Computed values

otherwise H-saturated Si(110) surface, band of the symmetric Ge-H stretch of GeH3 bonded to Si (one mode per cell) at the reacting site before the step GeH3* → GeH* + H2(g) (at two bonded surface atoms (Si-GeH3 and Si-H)), slab model with a cell area of 1.3 nm²; r2SCAN+rVV10 (remark: not checked against measurements; this method's intensities are noisy on Si and Ge, and weak ones by twofold or more); per-cell infrared absorption intensity for light polarized normal to the surface: 45 km/mol
low-cristobalite SiO2(101) (single-silanol coverage: 4.9 nm⁻²), band of the O-H stretch of OH bonded to Si (2 modes per cell) at the reacting site before the step O-H* + RuCp2 → O-Ru(C5H5)* + CpH, slab model with a cell area of 1.6 nm²; PBEsol (remark: not checked against measurements); per-cell infrared absorption intensity for light polarized normal to the surface: 3.4 km/mol